Simulation summary

rev-vdW-DF2//r2SCAN+rVV10 run on methylated a-SiO2 representing SiOCH, with surface densities of 2.8 nm⁻² for Si-CH3 and 1.4 nm⁻² for OH, reaction O-[C4H12NSi]* + Ru(EtCp)2 → O-Ru(EtCp)* + [C4H12NSi]EtCp (Ru(EtCp)2 = bis(ethylcyclopentadienyl)ruthenium) at a full inhibitor layer of bis(dimethylamino)dimethylsilane (bound by SiMe2(NMe2)2 + H* → SiC4H12N* + C2H7N; 0.7 per nm²), surface cell area 1.45 nm² (remark: not checked against measurements; a higher saddle may lie on the way; from a constrained structure, not a true saddle; one patch of a glass that a learned potential made; the slab may have a lower form) finished: transition-state energy (relative to the separated reactants) = 3.13 eV, activation barrier (from the adsorbed state) = 3.84 eV